First-principles data

Within G0W0@ωB97X-D3(BJ)//ωB97X-D3(BJ), gaseous ZrCl3(OiPr) (name: trichloro(isopropoxo)zirconium) (remark: not checked against measurements) is found to have an ionization energy of occupied level 19, counted from the highest, degenerate levels grouped of 38.5 eV. Within G0W0@ωB97X-D3(BJ)//ωB97X-D3(BJ), gaseous NbF4(NHtBu) (name: (tert-butylamido)tetrafluoroniobium) (remark: not checked against measurements) is found to have an ionization energy of occupied level 19, counted from the highest, degenerate levels grouped of 17.0 eV, an ionization energy of occupied level 20, counted from the highest, degenerate levels grouped of 17.2 eV, an ionization energy of occupied level 21, counted from the highest, degenerate levels grouped of 19.2 eV, an ionization energy of occupied level 22, counted from the highest, degenerate levels grouped of 22.9 eV, an ionization energy of occupied level 23, counted from the highest, degenerate levels grouped of 24.8 eV and an ionization energy of occupied level 24, counted from the highest, degenerate levels grouped of 28.0 eV. Within G0W0@ωB97X-D3(BJ)//ωB97X-D3(BJ), gaseous Ir(PF3)4 (name: tetrakis(trifluorophosphine)iridium) (remark: not checked against measurements) is found to have an ionization energy of occupied level 19, counted from the highest, degenerate levels grouped of 19.7 eV, an ionization energy of occupied level 20, counted from the highest, degenerate levels grouped of 22.8 eV, an ionization energy of occupied level 21, counted from the highest, degenerate levels grouped of 23.0 eV, an ionization energy of occupied level 22, counted from the highest, degenerate levels grouped of 38.5 eV and an ionization energy of occupied level 23, counted from the highest, degenerate levels grouped of 40.1 eV. gaseous In(MeCp)Me (name: methyl(methylcyclopentadienyl)indium) was studied in G0W0@ωB97X-D3(BJ)//ωB97X-D3(BJ) (remark: not checked against measurements), where its ionization energy of occupied level 19, counted from the highest, degenerate levels grouped equals 21.7 eV, its ionization energy of occupied level 20, counted from the highest, degenerate levels grouped equals 21.9 eV, its ionization energy of occupied level 21, counted from the highest, degenerate levels grouped equals 23.6 eV, its ionization energy of occupied level 22, counted from the highest, degenerate levels grouped equals 23.6 eV, its ionization energy of occupied level 23, counted from the highest, degenerate levels grouped equals 23.8 eV and its ionization energy of occupied level 24, counted from the highest, degenerate levels grouped equals 23.8 eV. gaseous RuF3Cl (name: chlorotrifluororuthenium) was studied in G0W0@ωB97X-D3(BJ)//ωB97X-D3(BJ) (remark: not checked against measurements; a ground state's spin is unsure), where its ionization energy of occupied level 19, counted from the highest, degenerate levels grouped equals 17.5 eV, its ionization energy of occupied level 20, counted from the highest, degenerate levels grouped equals 17.7 eV, its ionization energy of occupied level 21, counted from the highest, degenerate levels grouped equals 18.1 eV, its ionization energy of occupied level 22, counted from the highest, degenerate levels grouped equals 18.4 eV, its ionization energy of occupied level 23, counted from the highest, degenerate levels grouped equals 25.9 eV and its ionization energy of occupied level 24, counted from the highest, degenerate levels grouped equals 35.9 eV. gaseous GeMe(OMe)2 (name: dimethoxo(methyl)germanium) was studied in G0W0@ωB97X-D3(BJ)//ωB97X-D3(BJ) (remark: not checked against measurements), where its ionization energy of occupied level 19, counted from the highest, degenerate levels grouped equals 30.8 eV. Within G0W0@ωB97X-D3(BJ)//ωB97X-D3(BJ), gaseous WOCl4(py) (name: tetrachlorooxo(pyridine)tungsten) (remark: not checked against measurements) is found to have an ionization energy of occupied level 19, counted from the highest, degenerate levels grouped of 15.7 eV, an ionization energy of occupied level 20, counted from the highest, degenerate levels grouped of 17.0 eV, an ionization energy of occupied level 21, counted from the highest, degenerate levels grouped of 17.1 eV, an ionization energy of occupied level 22, counted from the highest, degenerate levels grouped of 18.7 eV, an ionization energy of occupied level 23, counted from the highest, degenerate levels grouped of 21.4 eV and an ionization energy of occupied level 24, counted from the highest, degenerate levels grouped of 24.5 eV. Within G0W0@ωB97X-D3(BJ)//ωB97X-D3(BJ), gaseous CrO2(NMe2)2 (name: bis(dimethylamido)dioxochromium) (remark: not checked against measurements) is found to have an ionization energy of occupied level 19, counted from the highest, degenerate levels grouped of 23.2 eV, an ionization energy of occupied level 20, counted from the highest, degenerate levels grouped of 27.4 eV, an ionization energy of occupied level 21, counted from the highest, degenerate levels grouped of 27.6 eV, an ionization energy of occupied level 22, counted from the highest, degenerate levels grouped of 27.7 eV and an ionization energy of occupied level 23, counted from the highest, degenerate levels grouped of 28.0 eV.